Computed values

According to DFT (r2SCAN), triclinic PbCuF₆ in P1̄ has a hole mass (at 23° from [01−1]) of 3.1 m_e, a hole mass (at 16° from a) of 7.1 m_e and a hole mass (at 5° from [1−1−1]) of 8.5 m_e.
According to r2SCAN+rVV10, triclinic Li₂CeSnCl₈ in P1̄ has a hole mass (at 4° from c) of 1.7 m_e and a hole mass (at 18° from [110]) of 10 m_e.